[r²SCAN-D4//ωB97X-D3(BJ)] gas-phase reaction of Al(CH₃CH(CH₃)O)(CH₃)F with HF to form Al(CH₃CH(CH₃)O)F₂ and CH₄: ΔHr(T = 298 K) = -172.6 kJ mol⁻¹
[r²SCAN-D4//ωB97X-D3(BJ)] gas-phase ligand exchange Sc(Me-amd)Cp2 + AlH3 → ScH(Me-amd)Cp + AlH2Cp, Me-amd: N,N'-dimethylacetamidinate (remark: not checked against measurements): ΔHr(T = 298 K) = 109.9 kJ mol⁻¹
[CCSD(T)//ωB97X-D3(BJ)] gas-phase silylation reaction W(CH₃)₆ + Si₂H₆ → W(SiH₃)(CH₃)₅ + SiH₃CH₃ (remark: not checked against measurements): ΔHr(T = 298 K) = -52.3 kJ mol⁻¹
[CCSD(T)//ωB97X-D3(BJ)] gas-phase formation of Ta(CH₃O)₃Cl₂ and HCl from Ta(CH₃O)₂Cl₃ and CH₃OH by protonolysis (remark: the same calculation in ωB97M-V missed its lab check on transition metals' reaction enthalpies): ΔHr(T = 298 K) = -14.4 kJ mol⁻¹
[r²SCAN-D4//ωB97X-D3(BJ)] the gas-phase insertion CrO2Cl2 + SiCl2 → CrO2(SiCl3)Cl (remark: the same calculation in ωB97M-V missed its lab check on transition metals' reaction enthalpies; a species has a lower, rearranged form): ΔHr(T = 298 K) = -172.3 kJ mol⁻¹
[PBE0-D3(BJ)//ωB97X-D3(BJ)] insertion reaction SiBr₄ + SiHCl → SiHBrClSiBr₃ in the gas phase: ΔHr(T = 298 K) = -220.6 kJ mol⁻¹
[PBE0-D3(BJ)//ωB97X-D3(BJ)] gas-phase formation of RhClF₅ and TiCl₃F from RhF₆ and TiCl₄ via ligand exchange (remark: not checked against measurements): ΔHr(T = 298 K) = -59.2 kJ mol⁻¹
[r²SCAN-D4//ωB97X-D3(BJ)] gas-phase addition reaction of WOF₄ with H₂S giving W(OH)(SH)F₄ (remark: not checked against measurements): ΔHr(T = 298 K) = 16.1 kJ mol⁻¹
[PW6B95-D3(BJ)//ωB97X-D3(BJ)] gas-phase formation of Al(CH₃O)₃ and C₂H₆ from Al(C₂H₅)(CH₃O)₂ and CH₃OH by protonolysis: ΔHr(T = 298 K) = -137.7 kJ mol⁻¹
[PBE0-D3(BJ)//ωB97X-D3(BJ)] gas-phase ligand exchange Ru(dmpd)2 + AlCl3 → Ru(dmpd)Cl + Al(dmpd)Cl2, dmpd: 2,4-dimethylpentadienyl (remark: not checked against measurements): ΔHr(T = 298 K) = 124.4 kJ mol⁻¹
[CCSD(T)//ωB97X-D3(BJ)] gas-phase formation of WO₂I₂ and HCl from WO₂ClI and HI by protonolysis (remark: the same calculation in ωB97M-V missed its lab check on transition metals' reaction enthalpies): ΔHr(T = 298 K) = -1.5 kJ mol⁻¹
[PW6B95-D3(BJ)//ωB97X-D3(BJ)] vapor-phase conversion of NiCl₂ into NiHCl₂I via HI oxidative addition (remark: the same calculation in ωB97M-V missed its lab check on transition metals' reaction enthalpies; spin-contaminated; a species has a lower, rearranged form): ΔHr(T = 298 K) = 122.4 kJ mol⁻¹
[PBE0-D3(BJ)//ωB97X-D3(BJ)] gas-phase ligand exchange SiH₂Cl₂ + Si(CH₃)₃[N(CH₃)₂] ⟶ SiHCl₂N(CH₃)₂ + SiH(CH₃)₃ (remark: not checked against measurements): ΔHr(T = 298 K) = -21.9 kJ mol⁻¹
[PW6B95-D3(BJ)//ωB97X-D3(BJ)] gas-phase protolysis Rh(CH2CHCH2)3 + CH3C(O)OH → Rh(CH2CHCH2)2(CH3C(O)O) + CH3CHCH2 (remark: the same calculation in ωB97M-V missed its lab check on transition metals' reaction enthalpies): ΔHr(T = 298 K) = -42.8 kJ mol⁻¹
[r²SCAN-D4//ωB97X-D3(BJ)] Ni(acac)2(g) + HI(g) → Ni(acac)I(g) + Hacac(g), Hacac: acetylacetone (enol), acac: acetylacetonate (remark: the same calculation in ωB97M-V missed its lab check on transition metals' reaction enthalpies; a ground state's spin is unsure): ΔHr(T = 298 K) = 5.9 kJ mol⁻¹
[PW6B95-D3(BJ)//ωB97X-D3(BJ)] gas-phase abstraction TaH3Cp2 + F → TaH2Cp2 + HF (remark: the same calculation in ωB97M-V missed its lab check on transition metals' reaction enthalpies; strong spin-orbit coupling is left out): ΔHr(T = 298 K) = -295.3 kJ mol⁻¹
[ωB97M-V//ωB97X-D3(BJ)] gas-phase oxidative addition RhCp + H2S → RhHCp(SH) (remark: this method missed its lab check on transition metals' reaction enthalpies): ΔHr(T = 298 K) = -176.2 kJ mol⁻¹, ΔG of reaction at 100 °C and 1 bar = -117.9 kJ mol⁻¹, ΔG of reaction at 200 °C and 1 bar = -101.8 kJ mol⁻¹, ΔG of reaction at 300 °C and 1 bar = -85.9 kJ mol⁻¹, ΔG of reaction at 400 °C and 1 bar = -70.1 kJ mol⁻¹
[PW6B95-D3(BJ)//ωB97X-D3(BJ)] Ga(CH₃CH)(C₂H₅)₂ + CH₄ abstraction channel of the gas-phase Ga(C₂H₅)₃ + CH₃ reaction: ΔHr(T = 298 K) = -52.5 kJ mol⁻¹
[r²SCAN-D4//ωB97X-D3(BJ)] the gas-phase oxidative addition IrCp + H2O → IrHCp(OH) (remark: the same calculation in ωB97M-V missed its lab check on transition metals' reaction enthalpies; strong spin-orbit coupling is left out): ΔHr(T = 298 K) = -284.3 kJ mol⁻¹
[PW6B95-D3(BJ)//ωB97X-D3(BJ)] the gas-phase insertion Si(CH3)3(N(CH3)2) + GeH2 → CH3GeH2Si(CH3)2N(CH3)CH3: ΔHr(T = 298 K) = -149.1 kJ mol⁻¹
[PW6B95-D3(BJ)//ωB97X-D3(BJ)] gas-phase formation of Ta(CH₃)₃I₂ and Al(CH₃)₂I from Ta(CH₃)₂I₃ and Al(CH₃)₃ via ligand exchange (remark: not checked against measurements): ΔHr(T = 298 K) = -13.3 kJ mol⁻¹
[PW6B95-D3(BJ)//ωB97X-D3(BJ)] gas-phase oxidative addition Pt(CH3)2(cod) + H2S → PtH(CH3)2(cod)(SH), cod: 1,5-cyclooctadiene (remark: the same calculation in ωB97M-V missed its lab check on transition metals' reaction enthalpies; the path may end in a higher isomer of the product): ΔHr(T = 298 K) = 30.9 kJ mol⁻¹
[PBE0-D3(BJ)//ωB97X-D3(BJ)] gas-phase protolysis Pt(CH3)2Cp(OH) + H2O → Pt(CH3)Cp(OH)2 + CH4 (remark: the same calculation in ωB97M-V missed its lab check on transition metals' reaction enthalpies): ΔHr(T = 298 K) = 32.0 kJ mol⁻¹
[r²SCAN-D4//ωB97X-D3(BJ)] gas-phase oxidative addition Rh(hfac)(CO) + HI -> RhH(hfac)I(CO) (hfac = hexafluoroacetylacetonate), hfac: hexafluoroacetylacetonate (remark: the same calculation in ωB97M-V missed its lab check on transition metals' reaction enthalpies): ΔHr(T = 298 K) = -177.8 kJ mol⁻¹
[PW6B95-D3(BJ)//ωB97X-D3(BJ)] gas-phase formation of RuClF₄ and SiCl₃F from RuF₅ and SiCl₄ via ligand exchange (remark: not checked against measurements): ΔHr(T = 298 K) = -117.5 kJ mol⁻¹
[PW6B95-D3(BJ)//ωB97X-D3(BJ)] the gas-phase protolysis TaBr5 + CH3CH(CH3)OH → Ta(CH3CH(CH3)O)Br4 + HBr (remark: the same calculation in ωB97M-V missed its lab check on transition metals' reaction enthalpies): ΔHr(T = 298 K) = -42.3 kJ mol⁻¹
[CCSD(T)//ωB97X-D3(BJ)] gas-phase formation of BBr₂OC(CH₃)(O) and HBr from BBr₃ and CH₃C(O)OH by protonolysis: ΔHr(T = 298 K) = -28.5 kJ mol⁻¹
[PBE0-D3(BJ)//ωB97X-D3(BJ)] gas-phase formation of SiH₂(OCH₃)₂ and HI from SiH₂IOCH₃ and CH₃OH by protonolysis: ΔHr(T = 298 K) = -16.0 kJ mol⁻¹
[PW6B95-D3(BJ)//ωB97X-D3(BJ)] gas-phase formation of CuBr and HCl from CuCl and HBr by protonolysis (remark: the same calculation in ωB97M-V missed its lab check on transition metals' reaction enthalpies): ΔHr(T = 298 K) = -25.4 kJ mol⁻¹
[PW6B95-D3(BJ)//ωB97X-D3(BJ)] the gas-phase protolysis SiH2Cl2 + HBr → SiH2BrCl + HCl: ΔHr(T = 298 K) = 4.9 kJ mol⁻¹
[PW6B95-D3(BJ)//ωB97X-D3(BJ)] the gas-phase oxidative addition RhCp + PH3 → RhH(PH2)Cp (remark: the same calculation in ωB97M-V missed its lab check on transition metals' reaction enthalpies): ΔHr(T = 298 K) = -173.4 kJ mol⁻¹
[r²SCAN-D4//ωB97X-D3(BJ) (ωB97X-V for some structures)] the gas-phase oxidative addition Ru(C6H6) + GeH4 → RuH(C6H6)(GeH3) (remark: the same calculation in ωB97M-V missed its lab check on transition metals' reaction enthalpies): ΔHr(T = 298 K) = -195.4 kJ mol⁻¹